Simulation summary

[a study of an altermagnet's splitting in HSE06 (with r2SCAN's k-mesh correction)] ZnMn2O3 (Cc) (remark: from a coarse k-mesh): average altermagnetic spin splitting (HSE06) = 0.075 eV
[a study of an altermagnet's splitting in HSE06 (with r2SCAN's k-mesh correction)] CsAgCuF6 (C2/c) (remark: from a coarse k-mesh): average altermagnetic spin splitting (HSE06) = 0.043 eV
[a test of r2SCAN+U's magnetic order (no splitting calculated)] Ni2(PO4)F (C2/m): average altermagnetic spin splitting (HSE06) = 0.000 eV
[HSE] KTiF4 (P21/m) (remark: from a coarse k-mesh): average altermagnetic spin splitting (HSE06) = 0.001 eV
[a test of r2SCAN+U's magnetic order (no splitting calculated)] Ag2NiCl4 (Cmmm): average altermagnetic spin splitting (HSE06) = 0.000 eV
[a test of r2SCAN+U's magnetic order (no splitting calculated)] double perovskite Ca2CoWO6: average altermagnetic spin splitting (HSE06) = 0.000 eV
[a test of r2SCAN+U's magnetic order (no splitting calculated)] MoPO4 (Pnma): average altermagnetic spin splitting (HSE06) = 0.000 eV
[a study of an altermagnet's splitting in HSE06 (with r2SCAN+rVV10's k-mesh correction)] rutile-type MnF2: average altermagnetic spin splitting (HSE06) = 0.059 eV
[a test of r2SCAN's magnetic order (no splitting calculated)] LiNbO3-type LiReO3: average altermagnetic spin splitting (HSE06) = 0.000 eV
[a test of r2SCAN's magnetic order (no splitting calculated)] RbMn2P2H (Cmcm): average altermagnetic spin splitting (HSE06) = 0.000 eV
[a test of r2SCAN+rVV10's magnetic order (no splitting calculated)] NbI3 (Cc): average altermagnetic spin splitting (HSE06) = 0.000 eV
[a study of an altermagnet's splitting in HSE06 (with r2SCAN+U's k-mesh correction)] brownmillerite Sr2Co2O5 (Pnma) (remark: from a coarse k-mesh): average altermagnetic spin splitting (HSE06) = 0.015 eV
[a test of r2SCAN+U's magnetic order (no splitting calculated)] NiCrO(AsO4) (C2/c): average altermagnetic spin splitting (HSE06) = 0.000 eV
[a test of r2SCAN+U's magnetic order (no splitting calculated)] K2CoO3 (Cmcm): average altermagnetic spin splitting (HSE06) = 0.000 eV
[a test of r2SCAN+U's magnetic order (no splitting calculated)] NiFeIO6 (P42nm): average altermagnetic spin splitting (HSE06) = 0.000 eV
[a study of an altermagnet's splitting in HSE06 (with r2SCAN+U's k-mesh correction)] Cr2O(PO4) (C2/c): average altermagnetic spin splitting (HSE06) = 0.040 eV
[a test of r2SCAN+rVV10's magnetic order (no splitting calculated)] VTcI6 (P42/m): average altermagnetic spin splitting (HSE06) = 0.000 eV
[a test of r2SCAN+U's magnetic order (no splitting calculated)] Mn3O2F4 (P42/mnm): average altermagnetic spin splitting (HSE06) = 0.000 eV
[a test of r2SCAN+U's magnetic order (no splitting calculated)] FeF4 (P21/c): average altermagnetic spin splitting (HSE06) = 0.000 eV
[a test of r2SCAN+U's magnetic order (no splitting calculated)] CrOsO4 (P21212): average altermagnetic spin splitting (HSE06) = 0.000 eV
[a test of r2SCAN's magnetic order (no splitting calculated)] Ca2V3O5 (P42/m): average altermagnetic spin splitting (HSE06) = 0.000 eV
[a study of an altermagnet's splitting in HSE06 (with r2SCAN+rVV10's k-mesh correction)] ReCl4 (C2): average altermagnetic spin splitting (HSE06) = 0.051 eV
[a test of r2SCAN's magnetic order (no splitting calculated)] Cu2BeO3 (P-4m2): average altermagnetic spin splitting (HSE06) = 0.000 eV
[a test of r2SCAN+U's magnetic order (no splitting calculated)] CrTaO4 (I41md): average altermagnetic spin splitting (HSE06) = 0.000 eV
[a test of r2SCAN's magnetic order (no splitting calculated)] CuMnWO6 (P-421m): average altermagnetic spin splitting (HSE06) = 0.000 eV
[a study of an altermagnet's splitting in HSE06 (with r2SCAN+U's k-mesh correction)] MnCl2 (P42/mnm): average altermagnetic spin splitting (HSE06) = 0.123 eV
[a study of an altermagnet's splitting in HSE06 (with r2SCAN's k-mesh correction)] MnHF (Pmn21): average altermagnetic spin splitting (HSE06) = 0.141 eV
[a test of r2SCAN's magnetic order (no splitting calculated)] CuSiO3 (Pmma): average altermagnetic spin splitting (HSE06) = 0.000 eV
[a test of r2SCAN+U's magnetic order (no splitting calculated)] MnCrCl4 (P21212): average altermagnetic spin splitting (HSE06) = 0.000 eV
[a test of r2SCAN's magnetic order (no splitting calculated)] RbMnBr3 (P63/mmc): average altermagnetic spin splitting (HSE06) = 0.000 eV
[a test of r2SCAN's magnetic order (no splitting calculated)] La2CuRuO6 (P-1): average altermagnetic spin splitting (HSE06) = 0.000 eV
[a study of an altermagnet's splitting in HSE06 (with r2SCAN's k-mesh correction)] Cu2O3 (R-3c) (remark: from a coarse k-mesh): average altermagnetic spin splitting (HSE06) = 0.087 eV